Calculated properties

| formula | space group | system | functional | result |
|---|---|---|---|---|
| As₂SSc₃ | Immm | - | G0W0 from r²SCAN | excited-electron lifetime at 2 eV from one-shot GW 4.3 fs; single-shot GW inelastic MFP of excited electrons at 2 eV 1.18 nm; single-shot GW inelastic MFP of excited electrons at 5 eV 0.7 nm; quasihole lifetime at 2 eV from one-shot GW 16.7 fs; hole λ_inel (2 eV, G₀W₀) 6.8 nm |
| LiPdSn | P4/nmm | - | G0W0 from r²SCAN | excited-electron lifetime at 2 eV from one-shot GW 3.8 fs; single-shot GW inelastic MFP of excited electrons at 2 eV 3.5 nm; single-shot GW inelastic MFP of excited electrons at 5 eV 1.5 nm; quasihole lifetime at 2 eV from one-shot GW 6.2 fs; hole λ_inel (2 eV, G₀W₀) 3.0 nm |
| Mg₂RhSc₂ | I4/mmm | - | G0W0 from r²SCAN | excited-electron lifetime at 2 eV from one-shot GW 3.4 fs; single-shot GW inelastic MFP of excited electrons at 2 eV 0.79 nm; single-shot GW inelastic MFP of excited electrons at 5 eV 0.4 nm; quasihole lifetime at 2 eV from one-shot GW 5.4 fs; hole λ_inel (2 eV, G₀W₀) 3.1 nm |
| Hf₄N₃ | C2/m | start: r²SCAN | G0W0 from r²SCAN | excited-electron lifetime at 2 eV from one-shot GW 7.3 fs; single-shot GW inelastic MFP of excited electrons at 2 eV 3.09 nm; quasihole lifetime at 2 eV from one-shot GW 5.1 fs; hole λ_inel (2 eV, G₀W₀) 1.9 nm; single-shot GW inelastic MFP of excited electrons at 5 eV 0.8 nm |
| As₃GeHf₂ | P4̄m2 | - | G0W0 from r²SCAN | excited-electron lifetime at 2 eV from one-shot GW 18.3 fs; single-shot GW inelastic MFP of excited electrons at 2 eV 9.8 nm; single-shot GW inelastic MFP of excited electrons at 5 eV 1.3 nm; quasihole lifetime at 2 eV from one-shot GW 7.7 fs; hole λ_inel (2 eV, G₀W₀) 2.6 nm |
| α-tantalum hemicarbide | - | - | G0W0 from r²SCAN | excited-electron lifetime at 2 eV from one-shot GW 12.3 fs; single-shot GW inelastic MFP of excited electrons at 2 eV 9.0 nm; single-shot GW inelastic MFP of excited electrons at 5 eV 1.1 nm; quasihole lifetime at 2 eV from one-shot GW 10.9 fs; hole λ_inel (2 eV, G₀W₀) 3.4 nm |
| Heusler AlHfNi₂ | - | - | G0W0 from r²SCAN | excited-electron lifetime at 2 eV from one-shot GW 7.1 fs; single-shot GW inelastic MFP of excited electrons at 2 eV 3.7 nm; single-shot GW inelastic MFP of excited electrons at 5 eV 1.4 nm; quasihole lifetime at 2 eV from one-shot GW 4.1 fs; hole λ_inel (2 eV, G₀W₀) 0.6 nm |
| Pd4Ag3 | R-3m | - | G0W0 from r²SCAN | excited-electron lifetime at 2 eV from one-shot GW 9.1 fs; single-shot GW inelastic MFP of excited electrons at 2 eV 12.4 nm; single-shot GW inelastic MFP of excited electrons at 5 eV 2.9 nm; quasihole lifetime at 2 eV from one-shot GW 2.1 fs; hole λ_inel (2 eV, G₀W₀) 0.5 nm |
| HfSSi | P4/nmm | - | G0W0 from r²SCAN | excited-electron lifetime at 2 eV from one-shot GW 14.0 fs; single-shot GW inelastic MFP of excited electrons at 2 eV 7.0 nm; single-shot GW inelastic MFP of excited electrons at 5 eV 1.2 nm; quasihole lifetime at 2 eV from one-shot GW 16.5 fs; hole λ_inel (2 eV, G₀W₀) 8.7 nm |
| CaLaHg6 | P-6m2 | - | G0W0 from r²SCAN | excited-electron lifetime at 2 eV from one-shot GW 6.3 fs; single-shot GW inelastic MFP of excited electrons at 2 eV 0.5 nm; single-shot GW inelastic MFP of excited electrons at 5 eV 0.5 nm; quasihole lifetime at 2 eV from one-shot GW 5.9 fs; hole λ_inel (2 eV, G₀W₀) 3.8 nm |
| Pb₂Rh₃S₂ | R3̄m | - | G0W0 from r²SCAN | excited-electron lifetime at 2 eV from one-shot GW 5.8 fs; single-shot GW inelastic MFP of excited electrons at 2 eV 3.1 nm; single-shot GW inelastic MFP of excited electrons at 5 eV 1.3 nm; quasihole lifetime at 2 eV from one-shot GW 4.2 fs; hole λ_inel (2 eV, G₀W₀) 0.81 nm |
| MoGe2 | Pnma | - | G0W0 from r²SCAN | excited-electron lifetime at 2 eV from one-shot GW 14.3 fs; single-shot GW inelastic MFP of excited electrons at 2 eV 4.3 nm; single-shot GW inelastic MFP of excited electrons at 5 eV 1.1 nm; quasihole lifetime at 2 eV from one-shot GW 13.2 fs; hole λ_inel (2 eV, G₀W₀) 3.1 nm |
| AsCuTe | Pnma | - | G0W0 from r²SCAN | excited-electron lifetime at 2 eV from one-shot GW 8.3 fs; single-shot GW inelastic MFP of excited electrons at 2 eV 2.7 nm; single-shot GW inelastic MFP of excited electrons at 5 eV 1.55 nm; quasihole lifetime at 2 eV from one-shot GW 6.0 fs; hole λ_inel (2 eV, G₀W₀) 1.6 nm |
| Ca₂InRh₃ | R3̄m | - | G0W0 from r²SCAN | excited-electron lifetime at 2 eV from one-shot GW 5.6 fs; single-shot GW inelastic MFP of excited electrons at 2 eV 3.12 nm; single-shot GW inelastic MFP of excited electrons at 5 eV 0.8 nm; quasihole lifetime at 2 eV from one-shot GW 2.5 fs; hole λ_inel (2 eV, G₀W₀) 0.6 nm |
| GaGe₃Rh₄ | R3 | - | G0W0 from r²SCAN | excited-electron lifetime at 2 eV from one-shot GW 7.6 fs; single-shot GW inelastic MFP of excited electrons at 2 eV 2.5 nm; single-shot GW inelastic MFP of excited electrons at 5 eV 1.5 nm; quasihole lifetime at 2 eV from one-shot GW 4.1 fs; hole λ_inel (2 eV, G₀W₀) 0.7 nm |
| YPt3Ge | P4mm | - | G0W0 from r²SCAN | excited-electron lifetime at 2 eV from one-shot GW 10.1 fs; single-shot GW inelastic MFP of excited electrons at 2 eV 4.4 nm; single-shot GW inelastic MFP of excited electrons at 5 eV 1.2 nm; quasihole lifetime at 2 eV from one-shot GW 14.7 fs; hole λ_inel (2 eV, G₀W₀) 3.6 nm |
| AlLi₂Pd | F4̄3m | - | G0W0 from r²SCAN | excited-electron lifetime at 2 eV from one-shot GW 5.2 fs; single-shot GW inelastic MFP of excited electrons at 2 eV 5.7 nm; single-shot GW inelastic MFP of excited electrons at 5 eV 1.4 nm; quasihole lifetime at 2 eV from one-shot GW 6.1 fs; hole λ_inel (2 eV, G₀W₀) 3.6 nm |
| AcPt₃ | P6₃/mmc | - | G0W0 from r²SCAN | excited-electron lifetime at 2 eV from one-shot GW 9.2 fs; single-shot GW inelastic MFP of excited electrons at 2 eV 2.4 nm; single-shot GW inelastic MFP of excited electrons at 5 eV 0.7 nm; quasihole lifetime at 2 eV from one-shot GW 5.8 fs; hole λ_inel (2 eV, G₀W₀) 0.8 nm |
| Mg₂Ni₃Zn | P6₃/mmc | - | G0W0 from r²SCAN | excited-electron lifetime at 2 eV from one-shot GW 5.3 fs; single-shot GW inelastic MFP of excited electrons at 2 eV 4.1 nm; single-shot GW inelastic MFP of excited electrons at 5 eV 1.2 nm; quasihole lifetime at 2 eV from one-shot GW 1.8 fs; hole λ_inel (2 eV, G₀W₀) 0.24 nm |
| BS₄Th₅ | I4/m | - | G0W0 from r²SCAN | excited-electron lifetime at 2 eV from one-shot GW 8.3 fs; single-shot GW inelastic MFP of excited electrons at 2 eV 0.9 nm; single-shot GW inelastic MFP of excited electrons at 5 eV 0.2 nm; quasihole lifetime at 2 eV from one-shot GW 3.9 fs; hole λ_inel (2 eV, G₀W₀) 1.01 nm |
| GeIn₃Sr₄ | Amm2 | start: r²SCAN | G0W0 from r²SCAN | excited-electron lifetime at 2 eV from one-shot GW 5.2 fs; single-shot GW inelastic MFP of excited electrons at 2 eV 2.1 nm; quasihole lifetime at 2 eV from one-shot GW 2.4 fs; hole λ_inel (2 eV, G₀W₀) 1.11 nm; single-shot GW inelastic MFP of excited electrons at 5 eV 0.5 nm |
| B₃Zr₂ | Cmcm | - | G0W0 from r²SCAN | excited-electron lifetime at 2 eV from one-shot GW 12.3 fs; single-shot GW inelastic MFP of excited electrons at 2 eV 7.9 nm; single-shot GW inelastic MFP of excited electrons at 5 eV 1.4 nm; quasihole lifetime at 2 eV from one-shot GW 8.1 fs; hole λ_inel (2 eV, G₀W₀) 2.3 nm |
| shandite-type Ni₃S₂Tl₂ | - | - | G0W0 from r²SCAN | excited-electron lifetime at 2 eV from one-shot GW 5.4 fs; single-shot GW inelastic MFP of excited electrons at 2 eV 3.7 nm; single-shot GW inelastic MFP of excited electrons at 5 eV 1.09 nm; quasihole lifetime at 2 eV from one-shot GW 1.9 fs; hole λ_inel (2 eV, G₀W₀) 0.2 nm |
| Nb2AuAl3 | P4/mmm | - | G0W0 from r²SCAN | excited-electron lifetime at 2 eV from one-shot GW 7.6 fs; single-shot GW inelastic MFP of excited electrons at 2 eV 4.0 nm; single-shot GW inelastic MFP of excited electrons at 5 eV 1.3 nm; quasihole lifetime at 2 eV from one-shot GW 7.4 fs; hole λ_inel (2 eV, G₀W₀) 3.08 nm |
| GeRa₂ | Fm3̄m | - | G0W0 from r²SCAN | excited-electron lifetime at 2 eV from one-shot GW 6.2 fs; single-shot GW inelastic MFP of excited electrons at 2 eV 2.3 nm; single-shot GW inelastic MFP of excited electrons at 5 eV 0.9 nm; quasihole lifetime at 2 eV from one-shot GW 1.8 fs; hole λ_inel (2 eV, G₀W₀) 0.5 nm |
| TaBe3 | R-3m | - | G0W0 from r²SCAN | excited-electron lifetime at 2 eV from one-shot GW 10.8 fs; single-shot GW inelastic MFP of excited electrons at 2 eV 5.6 nm; single-shot GW inelastic MFP of excited electrons at 5 eV 0.9 nm; quasihole lifetime at 2 eV from one-shot GW 5.7 fs; hole λ_inel (2 eV, G₀W₀) 2.0 nm |
| Nb₁₂RhSn₃ | Pmmm | - | G0W0 from r²SCAN | excited-electron lifetime at 2 eV from one-shot GW 7.0 fs; single-shot GW inelastic MFP of excited electrons at 2 eV 2.9 nm; single-shot GW inelastic MFP of excited electrons at 5 eV 0.5 nm; quasihole lifetime at 2 eV from one-shot GW 4.4 fs; hole λ_inel (2 eV, G₀W₀) 0.8 nm |
| Ti4Re3Al | Pmmm | - | G0W0 from r²SCAN | excited-electron lifetime at 2 eV from one-shot GW 12.1 fs; single-shot GW inelastic MFP of excited electrons at 2 eV 3.5 nm; single-shot GW inelastic MFP of excited electrons at 5 eV 0.7 nm; quasihole lifetime at 2 eV from one-shot GW 4.4 fs; hole λ_inel (2 eV, G₀W₀) 0.96 nm |
| SbSn₅Te₄ | I4/mmm | - | G0W0 from r²SCAN | excited-electron lifetime at 2 eV from one-shot GW 15.4 fs; single-shot GW inelastic MFP of excited electrons at 2 eV 21.0 nm; single-shot GW inelastic MFP of excited electrons at 5 eV 2.4 nm; quasihole lifetime at 2 eV from one-shot GW 11.7 fs; hole λ_inel (2 eV, G₀W₀) 8.5 nm |
| MoOsTa₂ | Fm3̄m | - | G0W0 from r²SCAN | excited-electron lifetime at 2 eV from one-shot GW 19.1 fs; single-shot GW inelastic MFP of excited electrons at 2 eV 8.5 nm; single-shot GW inelastic MFP of excited electrons at 5 eV 1.4 nm; quasihole lifetime at 2 eV from one-shot GW 14.6 fs; hole λ_inel (2 eV, G₀W₀) 6.5 nm |
| Ta3Nb | Fm-3m | - | G0W0 from r²SCAN | excited-electron lifetime at 2 eV from one-shot GW 7.0 fs; single-shot GW inelastic MFP of excited electrons at 2 eV 5.0 nm; single-shot GW inelastic MFP of excited electrons at 5 eV 0.8 nm; quasihole lifetime at 2 eV from one-shot GW 2.7 fs; hole λ_inel (2 eV, G₀W₀) 1.2 nm |
| AgSb₂Y | P4/nmm | - | G0W0 from r²SCAN | excited-electron lifetime at 2 eV from one-shot GW 22.3 fs; single-shot GW inelastic MFP of excited electrons at 2 eV 10.8 nm; single-shot GW inelastic MFP of excited electrons at 5 eV 1.4 nm; quasihole lifetime at 2 eV from one-shot GW 7.4 fs; hole λ_inel (2 eV, G₀W₀) 4.3 nm |